First-principles data

Compound  Space group  Functional  Plasma frequency [eV]  r.m.s. Fermi speed [×10⁵ m/s]  ρλ [×10⁻¹⁶ Ω m²]  Smallest principal plasma frequency [eV]  ω_p,max [eV]  ρλ along the most favorable axis [×10⁻¹⁶ Ω m²]
Mn3O2F4  C2  r2SCAN+U  1.05  1.73  88.5  0.57  1.56  46.0